Calculated properties

Compound; Symmetry; System; Method; Result
Sr₂MgH₆; P-3m1; Li_{Sr} defect; r²SCAN with HSE06 band edges; "(+/-) defect level above the top of the valence band 1.32 eV; (+/-) defect level below the bottom of the conduction band 2.40 eV"
β-silicon nitride; -; S_{N} defect, crystallographic site 2c: x/a = 1/3, y/b = 2/3, z/c = 0.25; DD-RSH-CAM; "(+/-) defect level above the top of the valence band 4.70 eV; (+/-) defect level below the bottom of the conduction band 2.22 eV"
Mg₂Ir₅AlB₂; P4/mbm; (210) facet, terminated by Mg over 2 Ir (out of Ir₃Al) and Mg; r2SCAN; work function Φ 4.6 eV
Pd2CrO6; P-1; (01-1) surface, ending in 3 O over Pd2Cr; r²SCAN+rVV10; change in distance of the outermost O atoms from the slab midplane on relaxation 0.01 Å